DFT results

| Formula | Symmetry | Case | Method | Calculated bandgap energy [eV] | expt. |
|---|---|---|---|---|---|
| Al₂Ag₂STeSe₂ | No. 5 | biaxially strained by +1% in the (001) plane, cell otherwise fixed | HSE06 | 2.3 | - |
| Mg₂Si | No. 225 | under biaxial strain of +3% in the (110) plane | rSCAN | 0.2 | unstrained Mg2Si (antifluorite, Fm-3m): band gap = 0.77 eV (0 K) |
| MoNb₂HfC₄ | No. 10 | - | r2SCAN+SOC | 0.0 | - |
| Nb₂InScO₈ | No. 3 | - | r2SCAN0 | 6.0 | - |
| NiV₃Hf₂ | No. 166 | - | r2SCAN+rVV10 | 0.0 | - |
| HfZr₂S₂Se₄ | No. 156 | lattice parameters set to Zr₂PtS₂Se₄ values | HSE06 | 0.9 | - |
| LiSeAsS | No. 6 | - | rev-vdW-DF2 | 0.4 | - |
| AgBO₂ | No. 9 | - | GW (G₀W₀@r2SCAN) | 3.2 | - |
| TlRb₂I₃ | No. 71 | - | GW (G₀W₀@HSE06) | 5.5 | - |
| GaAlN₂ | No. 123 | 3/3 superlattice | HSE06 | 3.0 | - |
| PtRhRuNb | No. 47 | - | LDA | 0.0 | - |
| pyrite-type SnO₂ | - | uniaxial [111] strain of -0.5% | HSE06 | 2.7 | unstrained SnO2 (P42/mnm): band gap = 3.6 eV (bulk) |